Calculated properties

## interstitial H near the interface of SiO2 on Si0.75Ge0.25(110) strained to Si, 0.6 Å into the Si0.75Ge0.25 from interface 2, bonded to 1 O at charge +1, bonded to 1 Si at charge -1
DFT-HSE06 results
remark: one site in one model; this method missed its lab check
A_iso(29Si) of the atom with the highest spin population, q = 0: -247.2 MHz

## interstitial H atom close to the interface between SiO₂ and Si(001) (model no. 2), d = 0.4 Å into Si from interface 2, 2-fold Si coordination for q = +1, 1-fold for q = -1
DFT-HSE06 results
remark: one site in one model; this method missed its lab check
A_iso(29Si) of the atom with the highest spin population, q = 0: -295.4 MHz

## C vacancy near the interface of SiO2 on 4H-SiC(11-20), 4H-SiC side of interface 2, depth 5.3 Å, site with 4 Si neighbors
DFT-HSE06 results
remark: one site in one model; this method missed its lab check
A_iso(29Si) of the atom with the highest spin population, q = +1: -121.8 MHz

## oxygen vacancy near the a-Al₂O₃/a-SiO₂ interface, z = 4.5 Å into a-SiO₂ (z = 0 at interface 2), bonding neighbors: 2 Si
DFT-HSE06 results
remark: one site in one model; this method missed its lab check
A_iso(29Si) of the atom with the highest spin population, q = +1: -1218.4 MHz